{"compound": "C on Se's site in free-standing monolayer 1T-ZrSe2", "method": "HSE06", "remark": "depends on the cell's size; a lower bound, as the guest's own compounds aren't counted; not checked against measurements", "neutral formation energy, Zr-rich, with C from graphite [eV]": 2.23, "neutral formation energy, Se-rich, with C from graphite [eV]": 4.58}
{"compound": "clean CoSi2(111) surface with Si–Co–Si trilayer termination", "system": "surface Si atom (bonded to 3 Co, and to N of the adsorbate; 0.2 Å above the adsorbate-free surface's top heavy atom) beside intact adsorbed NH, coverage 0.91 per nm²", "method": "RPBE ΔSCF on r2SCAN+rVV10 geometries", "remark": "its lab check passed, but had no case like this; a bond of the surface opens", "Si 2p3/2 core-level binding energy relative to E_F (calibrated against one experimental peak) [eV]": 99.55, "XPS chemical shift of Si 2p3/2 from the substrate component [eV]": 0.06}